Simulation summary

formula, space group, case, theory, remark, result
(11-20)-oriented BaLiP surface, "P-6m2, hexagonal", 17.5 Å thin film, LDA, -, EA 2.41 eV
Rh5Nb4As5, "I-4, tetragonal", "S dopant on an As site (S_As) (8-fold site), 1 out of 15", PBEsol, -, substitutional energy 0.40 eV
FeSc3C3, "Cmcm, orthorhombic", "Mo dopant on a Fe site (Mo_Fe), 1 out of 4", r²SCAN, -, unit-cell parameter a 8.225 Å; unit-cell parameter b 9.672 Å; unit-cell parameter c 4.707 Å; average bond length at the dopant site (3 nearest neighbors) 1.938 Å; atomic volume change ΔΩ/Ω_0 2.825 %
(11-20)-oriented CoMn3V2Si2 surface, "R3m, rhombohedral", 9.9 Å thin film, r²SCAN, doubtful, net spin moment 0.40 μB/atom